Compound; Space group; System; Theory; Remark; Seebeck coefficient at 600 K (doping 1e+18 per cm³) [μV/K]; Seebeck coefficient at 600 K (doping 1e+19 per cm³) [μV/K]; Seebeck coefficient at 600 K (doping 1e+20 per cm³) [μV/K]; Seebeck coefficient at 600 K (doping 1e+21 per cm³) [μV/K]
Sr3Si2As4; No. 15; mobile holes (h⁺); r2SCAN with spin–orbit coupling; The undoped crystal's own electrons and holes change the coefficient by 10 μV/K or more up to 10¹⁸ per cm³ at 900 K, and the second set's often at heavier doping and lower temperature too. Those values hang on the gap, and on giving electrons and holes the same relaxation time. r2SCAN usually makes a gap too narrow. HSE06 gives these bands a gap of 1.47 eV; 659; 462; 274; 105